1. gas-phase dissociation SiH2(NHtBu)2 → SiH(NHtBu)2 + H: PBE0-D3(BJ)//ωB97X-D3(BJ) (remark: not checked against measurements) D_0 3.75 eV
2. BN(C(CH3)(NCH3))(CH3)(ads) on Ni(111): rev-vdW-DF2 minimum adsorbate–surface B–Ni distance 1.92 Å, minimum adsorbate–surface N–Ni distance 1.96 Å, B–N bond distance in the adsorbate 1.45 Å, longest N-C bond length in the adsorbate 1.47 Å, d_C–C of the adsorbed species 1.50 Å
3. magnesium and niobium co-doped GaN, hexagonal BN-like polymorph with planarity enforced, 33.3% and 16.7% of cation sites respectively, no applied stress, one SQS realization with cell contents Ga24Mg16Nb8N48: r2SCAN+rVV10 (remark: the same calculation in HSE06 missed its lab check) computed electronic band gap (counting any defect levels) 1.49 eV
4. TaSi2 in P6222, off-center substitutional C at the Ta site: LAK + defect scattering theory (remark: not checked against measurements) direction-averaged residual resistivity per atomic percent in the dilute limit 63.2 μΩ cm per at.%
5. iodine transfer from adsorbed SiFI2 to the Si-terminated (10-11) surface of hexagonal MoSi2 to form adsorbed SiFI: harmonic transition-state theory on RPBE//rev-vdW-DF2 (remark: an adsorbate has partly split; the surface itself rearranges) log₁₀ of the forward rate constant k_f (s⁻¹) at 200 °C 10.2, log₁₀ of the forward rate constant k_f (s⁻¹) at 300 °C 10.6, log₁₀ of the forward rate constant k_f (s⁻¹) at 400 °C 10.9
6. a-In-Ga-O (In:Ga = 1:2) containing an F_i defect, site of a twofold-coordinated fluoride anion at charge -1, F–Ga and F–In distances of 2.00 and 2.17 Å respectively, Fermi energy at the conduction band edge, with respect to ½F2: HISS (remark: a learned potential made the glass; not checked against measurements; one site in one model) ΔE_f (charge -1) -3.53 eV
7. free pair of neutral sodium and zinc atoms, ΔE = E_pair − ΣE_atom, lowest electronic state identified: scalar-relativistic MP2 (remark: not checked against measurements) two-body interaction energy at 0.45 Å separation 894.6 eV, two-body interaction energy at 0.5 Å separation 657.9 eV, two-body interaction energy at 0.6 Å separation 378.8 eV, two-body interaction energy at 0.7 Å separation 233.3 eV, two-body interaction energy at 0.8 Å separation 144.1 eV, two-body interaction energy at 0.9 Å separation 87.80 eV
8. an isolated pair of neutral P and La atoms, lowest electronic state found, spin-unrestricted: scalar-relativistic r2SCAN (remark: spin-contaminated, so the true ground state's may differ) twice the total spin projection (2S_z) at 0.3 Å 0.00, twice the total spin projection (2S_z) at 1.5 Å 0.00, twice the total spin projection (2S_z) at 1.6 Å 0.00
9. am-InGaZnO4, O atom (neighbours Ga at 1.83 Å (which has 4 O), Zn at 1.98 Å (5 O), In at 2.04 Å (5 O)), pristine, quenched model 3, 1 eV broadening, energies calibrated against the measured ZnO peak: r2SCAN with a full core hole (remark: not checked against measurements; a learned potential made the glass) O K-edge XAS peak cross-section (1st of 4 peaks) 0.83 Mb, absolute height of the 2nd of 4 peaks in the oxygen K-edge absorption spectrum 0.86 Mb, oxygen K-edge X-ray absorption cross section at peak 3 of 4 0.83 Mb, oxygen K-edge X-ray absorption cross section at peak 4 of 4 0.33 Mb
10. C interstitial at the asymmetric Σ75 (3 -4 0)/(2 -11 10) GB (θ = 52.2°) in CsCl-structured RuAl, site no. 3 of 125 in order of increasing energy from a machine-learning potential, 0.75 solutes per nm²: PBEsol + Landauer transport (remark: the same calculation in r2SCAN missed its lab check on pure metals' clean boundaries) solute-induced increase in specific grain boundary resistance 0.101 fΩ m², Sharvin-corrected specific resistance 1.38 fΩ m², average reflection probability R for electrons incident from the (3 -4 0) grain 65.2 %, average reflection probability R for electrons incident from the (2 -11 10) grain 65.4 %, Landauer–Büttiker conductance per unit area 0.4733 ×10¹⁵ S/m²
11. orthorhombic antipolar HfO2 (space group No. 61, Pbca) containing lead on 3.12% of its cation sites and charge-balancing oxygen vacancies on 1.56% of its O sites, no applied stress, one SQS realization with cell contents Hf31PbO63: r2SCAN+rVV10 (remark: not checked against measurements) pseudocubic short-axis length 4.986 Å, intermediate pseudo-cubic cell parameter 5.068 Å, pseudocubic long-axis length 5.235 Å
12. the reaction cyclo[C(CH2CH3)(SiH2)CHCHCHCH]* → (EtCp)* + SiH2* on Si-terminated CoSi2(111): r2SCAN+rVV10//rev-vdW-DF2 (remark: not checked against measurements) reaction energy with each species adsorbed separately -0.48 eV
13. rhombohedral NbLiO3 in R3c, zinc interstitial (Zn(i)): DFT-r2SCAN (remark: a lower state may be missing; the guest may have taken a host atom's site) unpaired-electron count n_unp at a net charge of +2 0.0
14. cubic AlP, titanium interstitial (Ti(i)): DFT-HSE06 Ti–P nearest-neighbour bond length for charge +3 2.38 Å, Ti–Al nearest-neighbour bond length for charge +2 2.58 Å
15. the gas-phase reaction Rh(hfac)3 → Rh(hfac)2 + hfac, hfac: hexafluoroacetylacetonato: a collision-limit estimate on ωB97M(2)//PBE0-D3(BJ) (remark: not checked against measurements) log10 of an upper bound on the high-pressure rate constant in s⁻¹ at 200 °C -13.5, log10 of an upper bound on the high-pressure rate constant in s⁻¹ at 300 °C -7.2, log10 of an upper bound on the high-pressure rate constant in s⁻¹ at 400 °C -2.8
16. gas-phase abstraction Pt(CH3)2(cod) + H → Pt(cyclo[CH2CH2CHCHCH2CHCHCH])(CH3)2 + H2, cod: 1,5-cyclooctadiene: transition-state theory with Eckart tunneling on ωB97M-V//ωB97X-D3(BJ) (remark: not checked against measurements) log10 of the per-collision reaction probability at 100 °C in the high-pressure limit -4.5, log10 of the per-collision reaction probability at 200 °C in the high-pressure limit -4.0, log10 of the per-collision reaction probability at 300 °C in the high-pressure limit -3.7, log10 of the per-collision reaction probability at 400 °C in the high-pressure limit -3.4
17. amorphous Ni60Nb40 with one added Rh atom, initially placed in the largest voids and relaxed, averaged over sites: DFT-r2SCAN (remark: a learned potential made the glass) Rh Bader charge at the local minimum -0.97 e, Bader volume of Rh at rest 16.9 Å3, local magnetic moment of Rh in the relaxed position 0.0 Bohr magnetons, nearest-neighbor distance of Rh in the relaxed structure 2.43 Å
18. diamond cubic Si in Fd-3m, In on Si's site next to interstitial C, charge -1, Cs symmetry, local vibrational mode: the highest of 3: PBEsol at r2SCAN's lattice vibrational wavenumber in the harmonic approximation using a cell with 64 sites and a single k point 1085 1/cm
19. cubic ZrAl3, geometry optimized at the r²SCAN level: r2SCAN + SOC + Boltzmann transport with a constant mean free path (remark: not checked against measurements) three-axis-averaged transverse orbital Δρ/ρ(0) at Bℓ = 100 T nm (ℓ the mean free path) 1.0 %, three-axis-averaged transverse orbital Δρ/ρ(0) at Bℓ = 1000 T nm (ℓ the mean free path) 32 %, longitudinal Lorentz-force magnetoresistance Δρ/ρ_0 (three-axis mean, B × mean free path = 100 T nm) 0.56 %, longitudinal Lorentz-force magnetoresistance Δρ/ρ_0 (three-axis mean, B × mean free path = 1000 T nm) 12 %
20. oxygen vacancy near the a-HfO2/a-InGaZnO4 interface, 2.0 Å into the amorphous InGaZnO4 from interface 2, total charge 0, reaction: the O vacancy + H2 → 2 H on its cations: r2SCAN+rVV10 (remark: one path at one site in one model; not checked against measurements) E_a (forward) 0.79 eV, reverse barrier 1.08 eV, reaction energy ΔE_r (E_FS − E_IS) -0.29 eV
21. monoclinic HfO2 in P21/c, F on O's site, on the O site with 3 Hf neighbours at a mean 2.08 Å, net spin 0 μB at charge +1 and 1 μB at charge 0: DD-r2SCAN (remark: the host also self-traps holes; such values missed their lab check) emission FWHM at 0 K for hole capture in charge state 0 0.56 eV
22. amorphous Al2O3 with 7.2 OH/nm², reaction Mo(CO)6 → Mo(CO)5* + CO at a full inhibitor layer of isopropanol (bound by iPrOH + OH* → C3H7O* + H2O; 3.6 per nm²), less one molecule per cell,, 1.11 nm² supercell, gas pressure 10 Pa: transition-state theory on optB88-vdW//r2SCAN+rVV10 (remark: not checked against measurements; one patch of a glass that a learned potential made; the slab has a lower form; with estimated vibrations) log10[k(250 °C)/s⁻¹] for the adsorbed precursor state reacting -3.0
23. wurtzite-structure AlN containing 12.5 at.% beryllium and 12.5 at.% germanium relative to total cations, no applied stress, one SQS realization with cell contents Al36Be6Ge6N48: DFT-r2SCAN ε_11^S (static, ⊥ c) 8.57, static dielectric constant parallel to c at constant strain, ε_∥^S 9.98
24. oxygen interstitial near the heterointerface of an amorphous Al2O3 film on amorphous InGa3Zn2O8, amorphous InGa3Zn2O8 layer, 1.6 Å away from interface 2, bonded to 1 oxygen when the charge is +2, and to 2 gallium and 1 zinc when it is -2, Fermi level at the top of the valence band of amorphous InGa3Zn2O8, with respect to O2 molecules: DFT-HSE06 (remark: one site in one model; not checked against measurements) ΔE_f, charge state +1 -0.81 eV, ΔE_f, charge state 0 0.75 eV
25. diamond-cubic Ge, fluorine interstitial paired with a nitrogen substitutional (F(i)–N(Ge)), at the measured lattice, charge 0, atom: Ge with 1 N at 1.96 Å and 3 Ge at 2.44 to 2.54 Å, 2.0 Å from the defect: r2SCAN ΔSCF (remark: such values missed their lab check; one k-point can split like atoms by about 0.3 eV) Ge 2p core-level binding energy shift from the defect-free crystal 0.40 eV, initial-state contribution to the Ge 2p core-level shift relative to the perfect crystal 0.28 eV, final-state contribution to the Ge 2p core-level shift relative to the perfect crystal 0.12 eV
26. amorphous 2:3:1 indium-gallium-zinc oxide, Ga atom (with a share of the trapped electrons; neighbours O at 1.88, 1.98 and 2.01 Å; nearest metal In at 2.75 Å; 2.5 Å from the defect) at interstitial H (charge -1; as a hydroxyl; nearest metals Ga at 2.5 Å, Ga at 2.7 Å, In at 2.8 Å, In at 3.0 Å and Ga at 3.2 Å): DFT-r2SCAN (remark: not checked against measurements; a learned potential made the glass; it may ionize in a larger cell; metals trap two of the electrons, and in HSE06 such forms are almost never as stable as charge +1; without the cell's charged background, about 0.2 eV higher per unit of positive charge; with the core hole its sign may differ) ΔE_B(Ga 1s, initial state) with respect to the pristine-film Ga average -0.01 eV, ΔE_B(Ga 1s, initial state) with respect to the same site in the defect-free cell -0.33 eV
27. alpha-quartz SiO2, nitrogen at the oxygen position paired with magnesium at the silicon position (N(O)–Mg(Si)), charge 0, spin 1/2, about C1 symmetry, nucleus: O with 1 Si at 1.56 Å and 1 Mg at 1.85 Å, 2.85 Å from the atom with the most spin: DFT-HSE06 ¹⁷O A-tensor eigenvalue of smallest magnitude -0.20 MHz, principal component of A(¹⁷O) with the second-largest magnitude -0.35 MHz, oxygen-17 hyperfine interaction tensor eigenvalue farthest from zero -9.07 MHz, core spin-polarisation contribution to A_iso(¹⁷O) 2.19 MHz
28. gas-phase ligand-exchange reaction Hf(CH3O)4 + Si2H6 → HfH(CH3O)3 + CH3OSiH2SiH3: transition-state theory with Eckart tunneling on ωB97M-V//ωB97X-D3(BJ) (remark: not checked against measurements) log10 k at 100 °C (high-pressure limit, k in cm³ molecule⁻¹ s⁻¹) -19.6, log10 k at 200 °C (high-pressure limit, k in cm³ molecule⁻¹ s⁻¹) -18.1, log10 k at 300 °C (high-pressure limit, k in cm³ molecule⁻¹ s⁻¹) -17.3, log10 k at 400 °C (high-pressure limit, k in cm³ molecule⁻¹ s⁻¹) -16.7
29. amorphous-like RuO2 layer on Ru(0001) with 3.8 surface OH per nm² (modelling Ru's native oxide), reaction O-H* + MoF6 → O-MoF5* + HF, 1.57 nm² supercell, gas pressure 10 Pa: transition-state theory on r2SCAN+rVV10 (remark: this method missed its lab check on sticking probabilities; a higher saddle may lie on the way; a structure isn't fully relaxed; one patch of a glass that a learned potential made; the reference surface relaxed to a lower form) log10(net TOF / s⁻¹) at 150 °C, without competing reactions 4.2, log10(net TOF / s⁻¹) at 250 °C, without competing reactions 4.2, log10(net TOF / s⁻¹) at 350 °C, without competing reactions 4.2, log10(net TOF / s⁻¹) at 450 °C, without competing reactions 4.1
30. 5-atom Rh cluster on TiN(111), with a full layer of O in the places of the next N, and H on one O in three, lowest-energy isomer identified, without surface reaction: RPBE (remark: the same calculation in r2SCAN+rVV10 missed its lab check; a larger cell may hold a lower, longer shape; rests on an intact structure that is metastable against reacting with the surface; the program warned about an electronic state; a cluster changed between flat and heaped in this method; its magnetic state differs between methods; an idealized termination; the flat form isn't level) binding energy per atom relative to isolated adatoms (positive = bound) 1.75 eV, energy to remove one atom from the cluster as an isolated adatom 3.29 eV, excess energy per atom relative to the bulk metal 2.14 eV, per-atom atomization energy of the supported cluster, to free atoms and the bare surface 2.85 eV, energy required to break up into separate 3- and 2-atom clusters on the surface 4.03 eV
31. W in Im-3m, tensile loading in the [221] direction, uniaxial stress state: DFT-r2SCAN bond length d of the most stretched W–W pair at a tensile strain of 27.5% 3.484 Å, bond length d of the most stretched W–W pair at a tensile strain of 30% 3.557 Å
32. gas-phase dissociative ionization e⁻ + GeMeF2 → GeF2 + CH3⁺ + 2 e⁻: ωB97M-V//ωB97X-D3(BJ) (remark: not checked against measurements) thermodynamic threshold (T = 0 K) 10.68 eV